When monolayer GaSe-type AlS on a polar monolayer of CuInP2S6 (√3×√3 on 1×1 cells, rotated by 30°, the polar layer strained to fit, the polar layer's dipole away from GaSe-type AlS, which lies on its side without the Cu) is calculated with rev-vdW-DF2 (remark: not checked against measurements), the absolute VBM position (referenced to the vacuum above) is -6.345 eV and the conduction band edge E<sub>c</sub> relative to the vacuum level on the upper side is -4.968 eV.

We ran r2SCAN+SOC + Boltzmann transport with a constant mean free path on Zr<sub>5</sub>Pb<sub>3</sub>Te [P6<sub>3</sub>/mcm] (at the r2SCAN equilibrium geometry) (remark: the same calculation in r2SCAN missed its lab check) and found that its low-field ordinary Hall constant at 295 K for a field applied along the a direction (positive if hole-like) is 21.2 ×10⁻¹⁰ m³/C, its ordinary weak-field Hall coefficient at 295 K with the field along the c axis (negative for electron-like carriers) is -14.8 ×10⁻¹⁰ m³/C and its low-field ordinary Hall constant at 295 K, averaged over field directions (positive if hole-like) is 9.20 ×10⁻¹⁰ m³/C.

When the solute Ru on the (111) surface of Cu [Fm-3m] (stepped (557) surface, unreconstructed, close-packed {100}-faceted steps, 12.4 Å terraces, atomic Ru adsorbed at fcc terrace sites 7.6 Å apart parallel to the step) is calculated with RPBE on rescaled PBEsol geometries, the Ru site moment, m(Ru) is 2.2 Bohr magnetons.

We ran r2SCAN on HSE06 geometries on Mg on Hf's site in monoclinic HfO2 [P21/c] (charge -1, spin 1/2, about C1 symmetry, nucleus: Hf with 7 O at 2.04 to 2.23 Å, 2.23 Å from the atom with the most spin) (remark: this charge is never the stable one; the isotropic part lacks core polarization) and found that its isotropic hyperfine coupling constant of ¹⁷⁷Hf is -16.0 MHz and its dipolar ¹⁷⁷Hf hyperfine coupling constant T (A∥ = a<sub>iso</sub> + 2T) is -0.67 MHz.

We ran r2SCAN+rVV10 on a C atom (bonded to 3 C and Ru; one of 2 alike) of intact adsorbed Ru(EtCp)2 on bare, unpassivated (0001) surface of the α polymorph of Al<sub>2</sub>O<sub>3</sub> (adsorption density 0.73 nm⁻²) and found that its C-C bond length (min) is 1.42 Å, its C-C bond length (max) is 1.50 Å, its C-Ru bond distance is 2.21 Å and its vertical position with respect to the top non-H surface atom prior to adsorption is 3.9 Å.

We ran HSE06-D3//r2SCAN+rVV10 on C2H4 adsorbed on Si(111), with one CH3 on each top Si atom (coverage 0.87 per nm², reacted: C3H7 (with CH3 from the surface, on Si)) (remark: not checked against measurements; other products may be lower) and found that its reactive adsorption energy relative to the gas-phase molecule (negative = exothermic) is -1.01 eV.

When gaseous WCp2⁺ (quartet, cation of: bis(cyclopentadienyl)tungsten) is calculated with ωB97X-D3(BJ), the zero point energy (ZPE) is 4.656 eV.

When a near-interface Si dangling bond backed by three Si, Al<sub>2</sub>O<sub>3</sub> on Si(001) (0.9 Å into the Si from interface 1, the upper (001) face of Si against Al2O3, total charge 0, reaction: Si• + HF → Si-F + H) is calculated with RPBE + transition-state theory with a kT/h prefactor (remark: one path at one site in one model; the released atom ends up bonded, not free; more than one step, with one saddle converged; not checked against measurements), the log10 k<sub>r</sub> (s⁻¹, ZPE-corrected, T = 125 °C) is 9.4 and the log10 k<sub>r</sub> (s⁻¹, ZPE-corrected, T = 400 °C) is 11.1.